DFT results

Crystal & Case & Method & Remark & Result & expt. \\
\hline
arsenic substituted for phosphorus at the interface of In0.5Al0.5P grown on In0.5Ga0.5P(001) & 1.55×10¹⁴ atoms/cm² & DFT-r2SCAN & - & energy change on moving the impurity from the main interface site to the P site in the bulk of In0.5Ga0.5P 0.00 eV; energy at the P site in the seventh atomic layer of In0.5Ga0.5P relative to the main interface site 0.00 eV; energy on the P site in the third In0.5Ga0.5P atomic layer relative to the main interface site 0.00 eV; relative energy when substituting for P in the first In0.5Ga0.5P atomic layer (main interface site = 0) 0.03 eV; site energy when replacing phosphorus in the second atomic layer of In0.5Al0.5P, with the main interface site taken as zero 0.05 eV; energy change on moving the impurity from the main interface site to the P site in the bulk of In0.5Al0.5P 0.05 eV & - \\
Si(110)/TiSi(010) heterointerface with Ga atoms occupying Si sites & 1.59×10¹⁴ atoms/cm² & DFT-r2SCAN & the contact is strongly strained; an idealized interface; this method failed its lab check & substitutional impurity energy in the bulk of the silicon, referenced to the principal interfacial site 1.21 eV; E(Si site, 5th atomic layer of Si) − E(main interface site) 1.09 eV; substitutional impurity energy in the third atomic plane of silicon, referenced to the principal interface site 0.86 eV; site energy w.r.t. the main interface site (substitutional, 1st Si atomic layer) 0.00 eV; energy change on moving the impurity from the main interface site to the Si site in the bulk of TiSi 1.09 eV & - \\
Fe(110) on PdCoO2(01−11) (delafossite structure) & - & r²SCAN+rVV10 & - & W_sep 3.07 J/m²; effective work of adhesion min(W_sep, 2γ_metal) 3.07 J/m²; θc 85 °; interfacial spacing d 1.33 Å & - \\
zinc fluoride (110) covered by aluminum phosphide (110) & - & r²SCAN+rVV10 & - & W_sep 1.54 J/m²; shortest interatomic distance across the interface 1.73 Å; potential step due to the interface dipole -0.38 eV & - \\
iridium(111)/lanthanum gallate (100) interface & - & r²SCAN+rVV10 with HSE06 band edges & - & Schottky barrier Φn 2.50 eV & - \\
hexagonal molybdenum ditelluride (0001) covered by Ti3AlC(100) & - & r²SCAN+rVV10 & - & shortest interatomic distance across the interface 2.81 Å; potential step due to the interface dipole -0.63 eV & - \\
4H-SiC covered by amorphous barium indate & - & r²SCAN with hybrid band edges & a learned potential made the glass & valence band lineup (4H-SiC measured from Ba2In2O5) 1.865 eV & - \\
ruthenium dioxide (110)/Ag2ZnSiS4(010) Schottky contact & - & r²SCAN+rVV10 with HSE06 band edges & this method failed a lab check: a barrier's change between two metals on one substrate & Schottky barrier Φn 2.06 eV; Schottky barrier Φp 0.92 eV & - \\
V3Ge/zinc oxide (000-1) Schottky junction & - & DFT-r2SCAN & - & interfacial energy -1.14 J/m² & - \\
aluminum fluoride (10-11) covered by TaNi3(001) & - & r²SCAN+rVV10 & this method failed a lab check: work of separation & W_sep 0.83 J/m² & - \\
crystalline W3Nb on an amorphous hafnium oxide substrate & - & r²SCAN with HSE06 band edges & a learned potential made the glass; doubtful & Schottky barrier Φp 3.909 eV & - \\
niobium monoboride (001)/palladium thiophosphate (0001) Schottky contact & - & r²SCAN+rVV10 with HSE06 band edges & this method failed a lab check: a barrier's change between two metals on one substrate & Schottky barrier Φn 0.99 eV; Schottky barrier Φp 1.54 eV & - \\
2D heterostructure tungsten disulfide/zirconium nitride iodide & - & r²SCAN+rVV10 with HSE06 band edges & - & conduction band lineup (WS2 measured from ZrNI) 0.412 eV & - \\
calcium metaniobate (010) covered by zirconium trisulfide (001) & - & r²SCAN+rVV10 & - & W_sep 0.31 J/m²; shortest interatomic distance across the interface 3.06 Å; potential step due to the interface dipole -0.35 eV & - \\
gallium nitride covered by amorphous Zr0.4Hf0.6O2 & - & DFT-r2SCAN & a learned potential made the glass & dielectric layer mass density 7.466 g cm⁻³; gate dielectric optical permittivity ε_opt 4.256 & - \\
Ti5Al2C3(0001) covered by pentamolybdenum trisilicide (101) & - & r²SCAN+rVV10 & - & W_sep 4.45 J/m²; shortest interatomic distance across the interface 2.42 Å; work function difference (Mo5Si3 minus Ti5Al2C3) -0.11 eV & - \\
YAu/4H-SiC(000-1) Schottky junction & - & DFT-r2SCAN & - & interfacial energy 1.16 J/m² & - \\
lead(001)/baddeleyite-structured hafnium oxide (111) interface & - & r²SCAN+rVV10 & - & interfacial spacing d 2.67 Å & - \\
Ni(001) on YF3(001) (β-YF3 structure) & - & r²SCAN+rVV10 & - & interfacial spacing d 1.88 Å & - \\
calcium selenide (100) covered by YGa2(10-11) & - & r²SCAN+rVV10 & - & shortest interatomic distance across the interface 2.65 Å; potential step due to the interface dipole 1.20 eV & - \\
Nb(110) on YF3(111) (β-YF3 structure) & - & r²SCAN+rVV10 & - & interfacial spacing d 2.06 Å & - \\
2D heterostructure platinum disulfide/MoSeTe & - & r²SCAN+rVV10 with HSE06 band edges & - & conduction band lineup (PtS2 measured from MoSeTe) -0.754 eV & - \\
niobium digermanide/InGaAs2(001) Schottky junction & - & r²SCAN with HSE06 band edges & this method failed a lab check: a barrier's change between two contacts on one III–V crystal; this method failed a lab check: a barrier's change between two nitrides or other such compounds on Si or Ge & Schottky barrier Φn -0.19 eV; Schottky barrier Φp 0.71 eV & - \\
iron(110)/baddeleyite-structured zirconia(001) interface & - & r²SCAN+rVV10 & this method failed a lab check: a work of adhesion's change between two substrates & W_sep 1.86 J/m²; effective work of adhesion min(W_sep, 2γ_metal) 1.86 J/m²; θc 110 ° & Fe on ZrO2: work of adhesion = 1.37 J/m² (liquid metal, in Ar + H2, sessile drop contact angle) \\
crystalline Pt3Au on an amorphous alumina substrate, with 2 interfacial O atoms per nm² & - & r²SCAN with HSE06 band edges & a learned potential made the glass; doubtful & Schottky barrier Φp 2.717 eV & - \\
P-62m TaN(10-11) on P42/nmc HfO2(100) & - & r²SCAN+rVV10 & - & shortest interatomic distance across the interface 1.90 Å; potential step due to the interface dipole 1.27 eV & - \\
La3Pd on an amorphous silica substrate & - & r²SCAN with HSE06 band edges & a learned potential made the glass; doubtful & Schottky barrier Φp 6.048 eV & - \\
crystalline Mo3AlN4 on an amorphous zirconia substrate & - & DFT-r2SCAN & a learned potential made the glass & metal work function after separation from the dielectric 3.363 eV; work of adhesion Wad for rigid separation 2.524 J/m² & - \\
indium(I) bromide (110) grown on Sr4P2O(001) & - & r²SCAN+rVV10 with HSE06 band edges & - & valence band lineup (InBr measured from Sr4P2O) -1.23 eV; conduction band lineup (InBr measured from Sr4P2O) -1.83 eV & - \\
lanthanum disilicate (011) covered by Bi2Al4O9(010) & - & r²SCAN+rVV10 & - & W_sep 1.10 J/m²; shortest interatomic distance across the interface 2.39 Å; potential step due to the interface dipole 1.32 eV & - \\
platinum ditelluride/4H-SiC(000-1) Schottky junction & - & DFT-r2SCAN & - & interfacial energy 0.86 J/m² & - \\
Lu3Al on an amorphous silica substrate & - & r²SCAN with HSE06 band edges & a learned potential made the glass; doubtful & Schottky barrier Φp 5.718 eV & - \\